ordered Hf0.5Zr0.5O2 (space group Pc, monoclinic), strontium-for-hafnium substitution neighboring a hydrogen interstitial, polar orthorhombic phase, Hf and Zr in alternate (001) planes, charge -3, atom: Hf with 1 H at 2.06 Å and 7 O at 2.10 to 2.35 Å, 2.1 Å from the defect / PBEsol ΔSCF on r2SCAN geometries (remark: such values missed their lab check, which had only other elements; the frozen core may make Hf's shifts 10 to 20% too large) / Hf 4f binding energy shift with respect to the pristine bulk: -0.50 eV
amorphous SiO2 structure of typical density obtained via bond-switching moves, reaction Si-O + HCl → Si-Cl + H-O of one molecule with one Si-O bond, single site chosen for a low-energy product: bond length 1.63 Å, Si under attack with 4 O neighbors, departing O with 2 Si neighbors and a bond angle of 130° / PBE0-D3(BJ) on r2SCAN+rVV10 geometries (remark: not checked against measurements; the glass is a bond-switching model) / energy of the pre-reaction complex relative to the gas-phase molecule and the bare glass: -0.30 eV
amorphous Ga-Zn oxide (Ga:Zn = 1:1), Zn atom (bonded to 4 O; 3.64 Å from the defect) at interstitial H (charge -1; as H on metal; nearest metals Zn at 1.7 Å, Zn at 1.8 Å, Zn at 2.3 Å, Zn at 2.4 Å and Zn at 2.7 Å) / DFT (r2SCAN) (remark: such values missed their lab check; a learned potential made the glass; usually not the lowest form at this charge; includes a lasting rearrangement of the glass) / zinc-67 quadrupolar coupling C_Q: 11.7 MHz / quadrupole asymmetry parameter η: 0.55
antiparallel bilayer of CdCl2 on ZrSe2 with its upper layer shifted 5/12 of the cell's long diagonal from AbC CbA stacking, site labels read bottom to top with capitals for anions, layers strained to one common lattice, AbC AcB stacking at 1/3 / r2SCAN+rVV10 (remark: not checked against measurements) / energy difference relative to the AbC AcB stacking configuration: 9.14 meV per unit cell / interlayer distance between facing atomic planes: 3.149 Å / change in electrostatic potential from the bottom vacuum to the top vacuum: 58.6 mV